{"formula": "Hf in place of one Si atom 5.0 Å below the Ni/Si-terminated NiSi(010) surface", "case": "axes b < a < c", "xc": "RPBE on rescaled rev-vdW-DF2 geometries", "remark": "the same calculation in rev-vdW-DF2 missed its lab check on pure metals", "formation energy of substitutional Hf on the Si site (referenced to the elemental solids) [eV]": 0.79}
{"formula": "non-crystalline In–Ga–Zn oxide with [In]:[Ga]:[Zn] = 1:1:2", "case": "Zn atom (bonded to 4 O; 3.35 Å from the defect) at interstitial H (charge -1; as a hydroxyl; nearest metals Zn at 2.5 Å, Ga at 2.5 Å, Zn at 2.6 Å, Ga at 2.7 Å and Zn at 2.8 Å)", "xc": "r2SCAN meta-GGA", "remark": "such values missed their lab check; a learned potential made the glass; metals trap two of the electrons, and in HSE06 such forms are almost never as stable as charge +1; includes a lasting rearrangement of the glass", "zinc-67 quadrupolar coupling C_Q [MHz]": -20.1, "ηQ": 0.65}